Q: What does PBE give for bismuth incorporated on the hafnium sublattice in a sheet of HfSSe (14.3% Bi doping) (remark: doubtful: the moment doesn't fit the electron count, so bands are partly filled on this k-mesh)?
A: The total spin magnetic moment of the cell is 0.541 μB and the largest local spin magnetic moment μ_spin is 0.043 μB.